First-principles data

According to r²SCAN, monoclinic NbO2 (niobium(IV) oxide) (C2/m, #12) (remark: without LO-TO splitting) has a maximum zone-center phonon frequency (no LO-TO splitting) of 853 cm-1.
At the r2SCAN+U level, triclinic V7TiO12 (P1, #1) (remark: without LO-TO splitting) shows a maximum zone-center phonon frequency (no LO-TO splitting) of 657 cm-1.
At the r2SCAN+rVV10 level, Ag2MgGeTe4 (I-42m) (remark: without LO-TO splitting) shows a maximum zone-center phonon frequency (no LO-TO splitting) of 252 cm-1.
At the r2SCAN+U level, cubic V2Sc2O7 (Fd-3m, #227) (remark: has imaginary modes; without LO-TO splitting) shows a maximum zone-center phonon frequency (no LO-TO splitting) of 809 cm-1.
At the r²SCAN level, monoclinic ZnSrGe2O6 (C2/c, #15) (remark: has imaginary modes; without LO-TO splitting) shows a maximum zone-center phonon frequency (no LO-TO splitting) of 870 cm-1.
According to r2SCAN+U, orthorhombic Fe3O2F2 (Pmma, #51) (remark: has imaginary modes; without LO-TO splitting) has a maximum zone-center phonon frequency (no LO-TO splitting) of 627 cm-1.
According to r2SCAN+U, monoclinic Ca2V(HPO4)2(PO4)·H2O (C2/c, #15) (remark: without LO-TO splitting) has a maximum zone-center phonon frequency (no LO-TO splitting) of 3601 cm-1.
At the r²SCAN level, trigonal Mg4Sb2O9 (P-3c1, #165) (remark: without LO-TO splitting) shows a maximum zone-center phonon frequency (no LO-TO splitting) of 737 cm-1.